{"compound": "an isolated pair of neutral As and La atoms", "system": "lowest electronic state found, classical scattering by the repulsive part of the potential, by centre-of-mass energy", "method": "scalar-relativistic ωB97M-V", "remark": "not checked against measurements", "transport cross section at 100 eV [Å²]": 5.23, "transport cross section at 300 eV [Å²]": 3.22, "transport cross section at 1000 eV [Å²]": 1.76, "transport cross section at 3000 eV [Å²]": 0.922}
{"compound": "H + Ar system (two neutral atoms in free space)", "system": "lowest electronic state obtained, classical binary collision, repulsive part of the potential only, energy in the centre-of-mass frame", "method": "scalar-relativistic ωB97M-V", "remark": "not checked against measurements", "transport cross section at 100 eV [Å²]": 0.795, "transport cross section at 300 eV [Å²]": 0.326, "transport cross section at 1000 eV [Å²]": 0.0904, "transport cross section at 3000 eV [Å²]": 0.0234}
{"compound": "Ir + Pt system (two neutral atoms in free space)", "system": "lowest electronic state obtained, classical binary collision, repulsive part of the potential only, energy in the centre-of-mass frame", "method": "scalar-relativistic CCSD(T)", "remark": "not checked against measurements; less sure, as one determinant describes the pair poorly", "transport cross section at 100 eV [Å²]": 5.42, "transport cross section at 300 eV [Å²]": 3.71}
{"compound": "S + Ti system (two neutral atoms in free space)", "system": "lowest electronic state obtained, classical binary collision, repulsive part of the potential only, energy in the centre-of-mass frame", "method": "scalar-relativistic ωB97M-V", "remark": "not checked against measurements", "transport cross section at 100 eV [Å²]": 3.20, "transport cross section at 300 eV [Å²]": 1.91, "transport cross section at 1000 eV [Å²]": 0.886, "transport cross section at 3000 eV [Å²]": 0.391}